First-principles data

Formula & Space group & System & Method & Energy of formation [eV/atom] \\
\hline
Ti$_4$FeGeSb$_2$ & I4/mcm & spin-paired calculation & r2SCAN & -0.41 \\
KSc(CO$_3$)$_2$ & R-3m & - & r2SCAN & -2.26 \\
FeNiP$_4$ (iron nickel phosphide) & P2$_1$ & - & r2SCAN & -0.41 \\
KPO$_2$F$_2$ & I4$_1$ & - & r2SCAN+rVV10 & -2.71 \\
Ba2AuAs & Pmn21 & - & r2SCAN & -1.11 \\
Tl$_3$Lu$_2$Br$_9$ (thallium lutetium bromide) & P-3m1 & - & PBE & -1.39 \\
MgVSiO4 & Imma & - & r2SCAN+U & -2.86 \\
Na$_2$MnVO$_4$ (sodium manganese vanadium oxide) & Pc & - & r2SCAN & -2.18 \\
Ca$_3$Ir$_2$ intermetallic & P4$_1$32 & - & r2SCAN & -0.10 \\
Mg2NiSn & F-43m & - & r2SCAN & -0.03 \\
Fr2Sr2BiAs & Pmma & - & r2SCAN+rVV10 & -0.93 \\
LaSeI & R-3m & - & r2SCAN+D3 & -2.08 \\